Compound  System  Functional  Remark  Zinc 2p core-level binding energy minus its mean value in the film without defects [eV]
melt-quenched amorphous InGaZnO4 (quench rate 3 K/ps)  Zn atom (with a share of the trapped electrons; neighbours O at 1.95, 1.95 and 2.04 Å; nearest metal Zn at 2.51 Å; 1.44 Å from the defect) at an O vacancy (charge 0; the missing O was bonded to 1 In, 1 Ga and 2 Zn; nearest metals Zn at 1.4 Å, Zn at 1.7 Å, In at 2.3 Å, Ga at 2.7 Å and Ga at 3.1 Å)  LAK ΔSCF on r2SCAN geometries  not checked against measurements; a learned potential made the glass; includes a lasting rearrangement of the glass  -0.34